DFT results

Crystal & Space group & Method & Result \\
\hline
sodium scandium sulfide (Na3Sc7S12) & P2/m & DFT-r2SCAN & cell volume per atom 20.7 Å³/atom \\
intermetallic LiNiAl2 & Fm-3m & r²SCAN, from the optical spectrum & intraband plasma frequency 6.93 eV \\
ScZrC2 & R-3m & DFT-r2SCAN & cell volume per atom 13.0 Å³/atom \\
SrCO3 & P63mc & DFT-r2SCAN & magnetic moment per atom 0.00 Bohr magnetons per atom \\